First-principles data

LuSc3B8 (lutetium scandium boride) (P6/mmm) / PET-OMat-S (machine-learned potential) / elastic Debye temperature 886.9 K
Sn2O3 (P21/c), -0.75% biaxial strain in the (001) plane / PET-OMAD-S (machine-learned potential) / energy relative to the unstrained cell 0.935 meV/atom / mean in-plane stress, positive in tension -1.388 GPa
ScSnO2 (scandium tin oxide) (R-3m) / DFT-PBEsol / lowest optical phonon at the zone centre (negative if imaginary) 61.52 cm⁻¹ / resistivity from phonons at 300 K (in the basal plane) 7.735 μΩ cm / resistivity from phonons at 300 K (along c) 300.9 μΩ cm / electron-phonon coupling constant λ 0.459 / electrons' mean free path at 300 K 17.61 nm
Nb2PtAu (P4/mmm) / DFT-PBEsol / resistivity times mean free path, ρλ (along c) 11.90 10⁻¹⁶ Ω m² / Poisson's ratio (Hill average) 0.315 / longitudinal speed of sound in a polycrystal 4.931 km/s / transverse speed of sound in a polycrystal 2.565 km/s / elastic Debye temperature 336.7 K
Sc-Zr-In compound ScZrIn (P63/mmc) / hybrid DFT (HSE06) (remark: without LO-TO splitting) / highest zone-center phonon 238 cm⁻¹
CoSnCl5F (P1), P = 2 GPa / HISS / theoretical band gap 4.45 eV
Rh-Sn compound RhSn2 (I4/mcm), +2% isotropic strain within the (001) plane / DFT (r2SCAN) / strain normal to the (001) plane -1.315 %
Ag2Ni2AsP (P4mm) / DFT (r2SCAN) / volume 15.0 Å³ per atom
BaMgAg2Te2F2 (P4mm) / AM05 (remark: doubtful: it includes the strain energy of another functional's geometry) / formation energy -1.53 eV per atom
BaPb2O3 (Immm) / AM05 / theoretical band gap 0.90 eV
Ba-Sr-Ca-Cu compound BaSrCa2Cu (P4/mmm) / r2SCAN+SOC / formation energy 0.01 eV per atom
Ba2Cl5 (Ibam) / PET-MAD-S 1.6 (machine-learned potential) (remark: without LO-TO splitting) / highest zone-center phonon 236 cm⁻¹